Computed values

We ran r2SCAN+rVV10 on LuYO2I2 (space group R3m) and found that its theoretical band gap is 2.47 eV. We ran hybrid DFT (HSE06) on TlSrTaO4 (space group P4/nmm) and found that its theoretical band gap is 3.13 eV.